## Sc4HfSiN4 [R-3m]
DFT (r2SCAN) results
formation energy per atom: -1.82 eV per atom

## Ba3WO6 [Fm-3m]
hybrid DFT (HSE06) results
formation energy per atom: -2.63 eV per atom